Computed values

- Ag2SiP2 [I-42d, no. 122]: DFT (r2SCAN) ∂E_g/∂p -41.1 meV/GPa, calculated hydrostatic deformation potential of the gap (dE_g/dlnV) 3.87 eV, calculated a_V (lowest direct gap) 4.13 eV, bulk modulus 94.2 GPa